First-principles data

Pd1 Ti5 (space group No. 65), (100) slab, 8.7 Å thick layer
functional: HSE06 hybrid DFT
remark: doubtful: it includes the strain energy of another functional's geometry
surface energy: 1.88 J/m²

Al8 Ru1 (space group No. 139), (110) slab, 11.9 Å thick layer
functional: r2SCAN+SOC
surface energy: 1.19 J/m²

GaAl3P3As (space group P3m1), (11-20) surface, 5.8 Å film
functional: HSE06 hybrid DFT
surface energy: 0.87 J/m²

RuB (space group Immm), (100) surface, 7.2 Å film
functional: HSE06 hybrid DFT
remark: doubtful: it includes the strain energy of another functional's geometry
surface energy: 2.83 J/m²

Co1 Zr4 (space group No. 72), (010) slab, 18.9 Å thick layer
functional: EAM (force field)
surface energy: 1.38 J/m²

Pb1 S1 Sn1 Te1 (space group No. 11), (110) slab, 11.0 Å thick layer
functional: HSE06 hybrid DFT
surface energy: 0.14 J/m²

Bi1 Br1 Mn1 Se2 (space group No. 62), (001) slab, 12.7 Å thick layer
functional: r2SCAN meta-GGA
remark: not the ground state
surface energy: 0.34 J/m²

Y2Al3Si2 (space group C2/m), (001) surface, 6.4 Å film
functional: r2SCAN+SOC
surface energy: 1.22 J/m²

Be1 Cd1 S1 Se1 (space group No. 156), (11-20) slab, 17.1 Å thick layer
functional: PBEsol+D3(BJ)
remark: doubtful: it includes the strain energy of another functional's geometry
surface energy: 0.39 J/m²

Ag1 F1 Po1 Ra1 (space group No. 129), (100) slab, 9.4 Å thick layer
functional: DFT (PBEsol)
surface energy: 0.33 J/m²

Al2 Cu3 (space group No. 166), (10-11) slab, 9.3 Å thick layer
functional: EAM (force field)
surface energy: 1.29 J/m²

InTaO3 (space group C2/m), (010) surface, 8.3 Å film
functional: r2SCAN meta-GGA
surface energy: 0.85 J/m²

face-centered cubic palladium, (311) slab, 5.8 Å thick layer
functional: CHGNet 0.3.0 (machine-learned potential)
surface energy: 1.23 J/m²
expt.: Pd (fcc, Fm-3m): mean surface energy 2.1 J/m²

La6ZnIn5 (space group Cmmm), (100) surface, 8.2 Å film
functional: DFT (PBEsol)
surface energy: 0.90 J/m²

UIr3 (space group Pm-3m), (111) surface, 11.6 Å film
functional: PET-MAD-S 1.6 (machine-learned potential)
surface energy: 1.97 J/m²

As3 Ge1 In1 Zn1 (space group No. 8), (010) slab, 8.2 Å thick layer
functional: DFT-LDA
remark: doubtful: it includes the strain energy of another functional's geometry
surface energy: 0.68 J/m²

Al2 Lu1 Ni1 (space group No. 63), (001) slab, 16.9 Å thick layer
functional: r2SCAN meta-GGA
surface energy: 1.98 J/m²

H1 Lu1 Te1 (space group No. 187), (11-20) slab, 3.9 Å thick layer
functional: r2SCAN meta-GGA
surface energy: 0.49 J/m²

Al2 As1 In3 Sb4 (space group No. 119), (100) slab, 8.9 Å thick layer
functional: SCAN+rVV10
remark: doubtful: it includes the strain energy of another functional's geometry
surface energy: 0.58 J/m²

Ir2 Pd1 Si2 (space group No. 127), (100) slab, 14.0 Å thick layer
functional: DFT-LDA
remark: doubtful: it includes the strain energy of another functional's geometry
surface energy: 2.45 J/m²

V2Ni13 (space group P-1), (001) surface, 12.3 Å film
functional: DFT (PBEsol)
surface energy: 2.82 J/m²

V8Mo (space group I4/mmm), (101) surface, 11.3 Å film
functional: DFT (PBEsol)
surface energy: 2.90 J/m²

Au2SnBi (space group P-6m2), (11-20) surface, 4.5 Å film
functional: PET-OMAD-S (machine-learned potential)
surface energy: 0.58 J/m²

Ag1 Br4 Cs5 (space group No. 139), (110) slab, 10.8 Å thick layer
functional: r2SCAN meta-GGA
surface energy: 0.09 J/m²

Ca2 Cu1 La1 (space group No. 99), (110) slab, 7.6 Å thick layer
functional: r2SCAN+SOC
remark: doubtful: it includes the strain energy of another functional's geometry
surface energy: 0.62 J/m²

As2 Ba1 Ca1 Cd1 (space group No. 36), (110) slab, 8.6 Å thick layer
functional: r2SCAN+D3(BJ)-ATM
surface energy: 0.99 J/m²

La2ScZn (space group P4mm), (110) surface, 10.0 Å film
functional: r2SCAN meta-GGA
surface energy: 0.83 J/m²

Pt1 Sc2 Sn1 (space group No. 123), (110) slab, 4.6 Å thick layer
functional: vdW-DF
remark: doubtful: it includes the strain energy of another functional's geometry
surface energy: 0.93 J/m²

TiCo2Al2 (space group I4mm), (100) surface, 11.2 Å film
functional: r2SCAN+rVV10
remark: doubtful: it includes the strain energy of another functional's geometry
surface energy: 2.52 J/m²

Cd3 Mg2 S3 Se2 (space group No. 160), (11-20) slab, 8.3 Å thick layer
functional: BEEF-vdW
remark: doubtful: it includes the strain energy of another functional's geometry
surface energy: 0.41 J/m²

Pd3 Pt1 (space group No. 187), (11-20) slab, 4.1 Å thick layer
functional: optB88-vdW
remark: doubtful: it includes the strain energy of another functional's geometry
surface energy: 2.00 J/m²

Ba2 S3 Y1 (space group No. 12), (010) slab, 12.6 Å thick layer
functional: r2SCAN meta-GGA
surface energy: 0.94 J/m²